[ωB97M-V/SMD//B3LYP-D4] HF-mediated Ge–O cleavage of GeF3-OSiH3 in water (cluster model for the oxide of SiGe), associative attack at 1 molar etchant, with 3 more water molecules included explicitly (remark: this method missed its lab check; the change with temperature is unreliable): Gibbs energy barrier at 80 °C (largest rise from the reactants or any minimum reached first) = 45.1 kJ/mol, log10 of the Eyring rate per bond in s⁻¹ (80 °C, 1 mol/L of etchant) = 6.2
[ωB97M-V/SMD//B3LYP-D4] aqueous cleavage of the Si-C bond of Si(OH)3-CH2OH (a cluster model of a low-k film, as made or after a plasma) by F⁻, associative attack at 1 molar etchant, with 3 more water molecules included explicitly (remark: this method missed its lab check; the change with temperature is unreliable): Gibbs energy barrier at 80 °C (largest rise from the reactants or any minimum reached first) = 151.7 kJ/mol, log10 of the Eyring rate per bond in s⁻¹ (80 °C, 1 mol/L of etchant) = -9.6
[ωB97M-V/SMD//B3LYP-D4] aqueous cleavage of the Ge-Si bond of GeH-Si at a corner of a ten-atom cage cut from silicon and capped with H, as on a (111) face, with Si elsewhere (a cluster model of SiGe) by water, direct mechanism in pure water, no adduct, 3 extra explicit H2O (remark: this method missed its lab check; the change with temperature is unreliable; ωB97M-V's barriers for Ge and SiGe are far above those from measured etch rates): Gibbs energy barrier at 80 °C (largest rise from the reactants or any minimum reached first) = 203.5 kJ/mol, log10 of the Eyring rate per bond in s⁻¹ (80 °C, in pure water) = -17.2, Gibbs energy barrier at 160 °C (largest rise from the reactants or any minimum reached first) = 215.7 kJ/mol, log10 of the Eyring rate per bond in s⁻¹ (160 °C, in pure water) = -13.1
[ωB97M-V/SMD//B3LYP-D4] Si–Ge bond oxidation by aqueous HO2⁻ in the Si(OSiH3)2(GeH3)-GeH3 cluster model of native-oxide-covered SiGe, multistep oxidation in 1 M etchant with 3 extra explicit solvent waters (remark: this method missed its lab check; the change with temperature is unreliable; rough, as its top isn't a saddle; ωB97M-V's barriers for Ge and SiGe are far above those from measured etch rates): Gibbs energy barrier at 80 °C (largest rise from the reactants or any minimum reached first) = 43.9 kJ/mol, log10 of the Eyring rate per bond in s⁻¹ (80 °C, 1 mol/L of etchant) = 6.4